Calculated properties

Compound & Space group & Theory & Remark & Formation energy from the elements [eV per atom] \\
\hline
MgHgCd$_2$S$_4$ & R3m, #160 & TM & doubtful: it includes the strain energy of another functional's geometry & -0.7 \\
WZr$_5$C$_3$ & P3m1, #156 & HSE & - & -0.6 \\
In$_7$As$_2$Sb$_5$ & R3m, #160 & optB88-vdW & doubtful: it includes the strain energy of another functional's geometry & -0.1 \\
La$_2$MgNa & Pmm2, #25 & GGA-PBEsol & - & 0.1 \\
Zn$_4$Ca$_2$Si$_3$Ge & Amm2, #38 & PET-MAD-S 1.6 (machine-learned potential) & - & -0.3 \\
BiZn$_2$Ba$_2$SbF$_2$ & P4mm, #99 & r2SCAN+SOC & - & -1.9 \\
W5Nb4 & C2/m & HSE & - & -0.1 \\
InK$_4$Br$_5$ & I4/m, #87 & GGA-PBEsol & - & -1.6 \\